When polar orthorhombic (Pca21) ZrO2 with Ti on 12.5% of the cation sites (clamped to the polar phase's (111) plane at -2% biaxial strain, in its own lowest orientation, one quasi-random Zr28Ti4O64 cell) is calculated with r²SCAN+rVV10 (remark: not checked against measurements), the energy relative to the polar Pca21 film is -0.4 meV per formula unit.
We ran r²SCAN+rVV10 on hydroxylated α-Al2O3(1-102), with 4.1 terminal OH and 4.1 bridging OH per nm², after adsorbing 1.6 HCl per nm² (1.22 nm^2 surface supercell) (remark: the starting surface has a lower form) and found that its mean Bader charge before the modification (surface O bonded to 1 H of the added atoms) is -1.40 e and its mean Bader charge after the modification (surface O bonded to 1 H of the added atoms) is -1.36 e.
When a polar o-phase (Pca21) ZrO2 (001) film with 6 layers of metal ions and vacuum on both sides (c as the polar axis, (1×2) cell, adsorbates: 2 OH⁻ (positive face) and 2 H⁺ (negative face), defects per 53 Å² cell: 2 Lu_Zr and 1 V_O, dopant site: outermost cation layer at the positive polar face) is calculated with one-shot HSE06 on r²SCAN+rVV10 orbitals and geometries (remark: not checked against measurements), the solution energy (taking up bixbyite Lu2O3 and giving off monoclinic ZrO2) is -0.066 eV per Lu.
We ran r2SCAN on an H atom (neighbours In at 1.84 Å (which has 5 O), Zn at 1.87 Å (4 O); nearest O at 2.45 and 2.80 Å) at an O vacancy holding one H (charge +1; as H on metal; the missing O was bonded to 3 In and 2 Zn; nearest metals Zn at 1.9 Å, In at 2.1 Å, In at 2.5 Å, In at 2.7 Å and Zn at 2.7 Å) in amorphous indium-zinc oxide (1:2 In:Zn) (remark: such values missed their lab check, which had only other elements; a learned potential made the glass) and found that its quadrupole coupling C_Q of ²H is 0.046 MHz and its field-gradient asymmetry η is 0.44.
When an O atom (neighbours Zn at 1.88 Å (which has 4 O), Zn at 1.95 Å (4 O), Zn at 1.96 Å (4 O)) in amorphous indium-zinc oxide (1:3 In:Zn) (undefected host, quenched structure no. 5) is calculated with HSE06 ΔSCF on r²SCAN geometries (remark: not checked against measurements; a learned potential made the glass), the core-level O 1s binding-energy shift (relative to its element's mean in the defect-free film) is -0.26 eV.
When Ti-for-Al substitution at the Σ3 (112)[1-10] STGB of L1₂-ordered Al3Sc (boundary loaded with 1.22 solute atoms per nm²) is calculated with PBEsol + Landauer transport (remark: the same calculation in r2SCAN missed its lab check on pure metals' clean boundaries; may not be converged), the specific resistance added to the clean boundary's is -0.020 fΩ m², the specific resistance is 1.72 fΩ m², the mean electron reflection probability is 49.2 % and the Landauer conductance per area is 0.2866 ×10¹⁵ S/m².
We ran r²SCAN ΔSCF on the In–vacancy pair (v_Ge–In_Ge) in α-Ge (at the measured lattice, charge -3, atom: In with 6 Ge at 2.82 to 2.83 Å, part of the defect) (remark: such values missed their lab check, which had only other elements; one k-point can split like atoms by about 0.3 eV) and found that its core-level In 3d binding-energy shift (relative to In on Ge's site at charge -1) is -0.06 eV, its initial-state part of the In 3d shift (relative to In on Ge's site at charge -1) is -0.07 eV and its final-state (screening) part of the In 3d shift (relative to In on Ge's site at charge -1) is 0.01 eV.
We ran r2SCAN on a substitutional Ir impurity at the N site (Ir_N) in cubic zirconium nitride (ZrN) [Fm-3m] (remark: not checked against measurements) and found that its solution energy (against bulk Ir and N2) is 6.21 eV.